Q: What does r2SCAN give for an O atom (bonded to 2 In, 1 Ga and 1 Zn; 2.91 Å from the defect) at an O vacancy holding one H (charge -1; as H on metal; the missing O was bonded to 2 In and 2 Zn; nearest metals Zn at 2.0 Å, In at 2.3 Å, In at 2.4 Å, Ga at 2.5 Å and Zn at 2.6 Å) in amorphous In-Ga-Zn-O (In:Ga:Zn = 3:1:1) (remark: not checked against measurements; a learned potential made the glass; it may ionize in a larger cell; metals trap two of the electrons, and in HSE06 such forms are almost never as stable as charge +1; without the cell's charged background, about 0.2 eV higher per unit of positive charge; with the core hole its sign may differ)?
A: The ΔEB(O 1s, initial state) with respect to the pristine-film O average is 0.15 eV and the O 1s BE shift (initial state only, same atom, defective minus pristine) is -0.05 eV.

Q: What does PBE0-D3(BJ)/SMD//B3LYP-D4 give for the cleavage of the Si–Ge bond by HF in water for the SiH2F-GeH3 cluster model of SiGe (3 extra explicit H2O, [etchant] = 1 M, associative pathway) (remark: this method missed its lab check; the change with temperature is unreliable; ωB97M-V's barriers for Ge and SiGe are far above those from measured etch rates)?
A: The log10 of the per-bond transition state theory rate in s⁻¹ at 80 °C in 1 M etchant is 1.0.